formula  space group  functional  elastic shear modulus [GPa]  E-modulus [GPa]
Ga3PSe3  C2221  r2SCAN+rVV10  32  80
GaZnON  Pmn21  DFT (r2SCAN)  64  170